HSE06 ΔSCF on r²SCAN geometries predicts that substitutional Al next to a F interstitial defect in c-silicon (charge 0, atom: Si with 1 F at 1.69 Å and 3 Si at 2.33 Å, 1.7 Å from the defect) (remark: such values missed their lab check; one k-point can split like atoms by about 0.3 eV; the frozen core may make Si's shifts 10 to 20% too large) has a Si 2p core-level binding energy shift from the defect-free crystal of 1.33 eV.